{"formula": "N at the Σ13 symmetric tilt grain boundary of bcc W with boundary plane (510) and tilt axis [001]", "case": "Γ = 1/0.77 atoms/nm²", "xc": "r2SCAN", "remark": "this method missed its lab check", "lowest segregation energy, referenced to an interstitial site in bulk W (negative values favour segregation) [eV]": -2.71}